* Si [Fd-3m], substitutional Mn on the Si site at the 90° Shockley partial dislocation, Burgers vector 1/6⟨112⟩, line along ⟨110⟩, glide plane (111), core structure: glide set, with the single-period reconstruction, one defect per 15.4 Å of line: DFT (r2SCAN) (remark: this method missed its lab check) binding energy to the dislocation in charge state 0 (positive = attractive) 1.42 eV, binding energy to the dislocation in charge state -1 (positive = attractive) 1.45 eV
* 4H-SiC [P6_3mc], substitutional B impurity at the C site paired with a substitutional P impurity at the Si site (B_C–P_Si), 4H polytype, charge +1, spin 1/2, on the quasi-cubic site of C and the quasi-cubic site of Si, about C1 symmetry, nucleus: P with 3 C at 1.82 Å and 1 B at 1.87 Å, part of the defect, 1.87 Å from the atom with the most spin: r2SCAN on HSE06 geometries spin density integrated over the atom's Voronoi cell 0.003 electrons
* a-GaZnO (Ga:Zn = 1:2), Zn atom (with a share of the trapped electrons; neighbours O at 1.96, 2.04 and 2.10 Å; nearest metal Ga at 2.44 Å; 3.69 Å from the defect) at interstitial H (charge -1; as a hydroxyl; nearest metals Ga at 2.4 Å, Zn at 2.5 Å, Zn at 2.5 Å, Zn at 2.7 Å and Zn at 2.7 Å): DFT (r2SCAN) (remark: a learned potential made the glass; metals trap two of the electrons, and in HSE06 such forms are almost never as stable as charge +1; includes a lasting rearrangement of the glass) increase in s-electron count within the atomic sphere relative to the same atom without the defect 0.07
* (CH3)3CNH2(a) → CH3C(CH2)(CH3)NH2(a) + H(a) on Ru(0001) precovered with 0.6 p-cymene/nm², 1.59 nm² cell, cymene: p-cymene: rev-vdW-DF2 (remark: this method missed its lab check on clean surfaces' barriers; the clean surface's cell may differ in width) difference in gas-referenced transition-state energy between the covered and clean surfaces (covered − clean) 0.26 eV
* cubic GaAs, substitutional O impurity at the As site paired with a substitutional Si impurity at the Ga site (O_As–Si_Ga), charge -1, spin 1/2, about Cs symmetry, nucleus: O with 1 Si at 1.60 Å and 1 Ga at 1.95 Å, part of the defect, 2.95 Å from the atom with the most spin: DD-PBE0 on HSE06 geometries (remark: this charge is never the stable one; rough, as it's sensitive to the k-mesh) Fermi contact hyperfine coupling a_iso of ¹⁷O -2.16 MHz, uniaxial hyperfine constant b of the oxygen-17 nucleus (A∥ = a + 2b) -2.17 MHz
* a-InGaO (In:Ga = 1:2), Ga atom (bonded to 5 O at 1.87 to 2.10 Å), pristine, quenched model 7: r2SCAN with semicore states (remark: such values missed their lab check; a learned potential made the glass) ⁷¹Ga C_Q -22.2 MHz
* single Si atom on free-standing 1H-WSe2 (monolayer), two Se vacancies, one per face, at the shortest possible distance: r2SCAN+rVV10 (remark: bonds of the sheet break open; only between two bound sites, not for getting free; leaving the opening costs more) ΔZPE of the barrier for passing through the sheet, from the landing site -0.01 eV
* a regular Si-O bond near the interface of HfO2/nitrided SiO2 on Si(001), 1.4 Å into the amorphous SiO2 from interface 2, the first interface of SiO2 with HfO2, total charge 0, reaction: among the atoms of Si-O + a free H atom, a step that breaks Hf-O and Hf-O and forms Hf-O, Hf-O, Hf-O and O-H: DFT (r2SCAN) (remark: one path at one site in one model; a more direct path may be much lower; the path may cross electronic states; may include a change elsewhere in the stack; only H's modes are counted; not checked against measurements) ΔZPE of the forward barrier for H 0.187 eV, ZPE correction to the forward barrier (D) 0.132 eV, zero-point energy correction to the reverse barrier for hydrogen -0.079 eV, zero-point energy correction to the reverse barrier for deuterium -0.056 eV, reaction ZPE change, products minus reactants, with ¹H 0.266 eV, ZPE(final state) − ZPE(initial state), D isotope 0.188 eV
* SiHCl3* → SiCl3* + H* on Si-terminated C54-TiSi2(111) with preadsorbed CH3CH(CH3)O at 4.4 nm⁻², 1.36 nm² surface supercell: harmonic transition-state theory on optB88-vdW//rev-vdW-DF2 (remark: the same calculation in rev-vdW-DF2 missed its lab check on clean surfaces' barriers; the layer has a lower arrangement that the search missed; the barrier may be too high, as the path starts above the reactants' lowest state; the surface itself rearranges; counts from the reactant's rearranged layer; the top may be too high, as its layer is in a higher form than the reactant's; the search may have missed a lower arrangement of the layer; the barrier may be too low, as DFT didn't follow the whole path; may be too fast, as any rise to the separated fragments isn't counted) log10 of the reactive sticking coefficient at 300 °C, neglecting site blocking by the layer -12.8
* ordered In0.25Al0.75P [P-43m], substitutional Bi impurity at the In site (Bi_In), ordered alloy, elemental reference states for all atomic chemical potentials: r2SCAN with HSE06 band edges (remark: not checked against measurements) ΔHf (EF = E_VBM + Eg/2) 2.37 eV, energetically most favorable charge state, Fermi level halfway between VBM and CBM 1 e
* Pca2_1 Hf0.5Zr0.5O2 (101) slab in vacuum (8 cation layers), pristine surfaces, applied biaxial strain -3%, c-axis polarization, Hf and Zr occupying alternate cation planes: one-shot HSE06 on r2SCAN+rVV10 orbitals and geometries (remark: not checked against measurements; it may have no barrier to the lower form; only metastable; the k-mesh can miss a band edge) bulk-based EA of the positively polarized surface 0.49 eV, EA (bulk band edge, negative polar face) 2.99 eV
* a-GaZnO (Ga:Zn = 1:5), O atom (bonded to 1 Ga and 2 Zn; 2.76 Å from the defect) at an O vacancy (charge +2; the missing O was bonded to 2 Ga and 1 Zn; nearest metals Ga at 2.1 Å, Zn at 2.6 Å, Zn at 3.0 Å, Ga at 3.3 Å and Zn at 3.4 Å): DFT (r2SCAN) (remark: not checked against measurements; a learned potential made the glass; without the cell's charged background, about 0.2 eV higher per unit of positive charge; with the core hole its sign may differ) initial-state ΔBE(O 1s) vs. the O mean in the defect-free film 0.53 eV, initial-state ΔBE(O 1s) vs. the same atom without the defect 0.71 eV
* amorphous InGaZnO4 surface carrying 6.9 × 10¹⁴ OH/cm², loss peak (mostly the O-H stretch of hydrogen-bonded OH bonded to Ga and In) in the infrared difference spectrum (after less before, reacting groups only, field normal to the surface, 20 cm-1 line width) of the step O-H* + MoO2Cl2 → O-MoO2Cl* + HCl, 1.2 nm² supercell: r2SCAN+rVV10 (remark: such values missed their lab check in r2SCAN+rVV10; one small patch, and a learned potential made the glass; the product may have lower forms) harmonic frequency ω 3369 cm⁻¹
* layered hexagonal AlN co-doped with 8.33 cat% Mg and 8.33 cat% Zr, held flat, 0% biaxial strain relative to the wurtzite phase's (0001) plane, one Al40Mg4Zr4N48 SQS cell: r2SCAN+rVV10 (remark: the same calculation in HSE06 missed its lab check) calculated VBM–CBM gap (counting any defect levels) 2.00 eV
* pristine Mo(110) slab, band of the symmetric C-H stretch of CH2 bonded to C and three Mo (one mode per cell) at the reacting site after the step ZnEt2 → ZnEt* + Et*, 1.1 nm² supercell: r2SCAN+rVV10 (remark: the product may have lower forms) mean bond length ⟨r⟩ of the stretching bonds 1.127 Å, Cartesian force constant of the bonded pair projected onto the bond axis 22.1 eV/Å²
* Ti2CN [I41/amd], Mg migration by the vacancy mechanism, an ordered alloy, on Ti's site, paired with a vacancy of Ti: PBEsol on r2SCAN geometries (remark: not checked against measurements; activation energies built on it missed their lab check) 3D migration barrier 4.51 eV, E_saddle,max (solute hops) − E_min (solute–vacancy pair) 3.45 eV